Simulation summary

optPBE-vdW run on Al-Pt-Cu compound Al3PtCu4 [P2/m, #10] finished: electronic density of states near the Fermi level (within about 0.2 eV) = 0.296 states/eV per atom
DFT (r2SCAN) run on magnesium mercury sulfide (MgHg4S5) [P3m1, #156], -1% uniaxial strain along [1-100] finished: mean transverse strain ε_trans = 0.368 %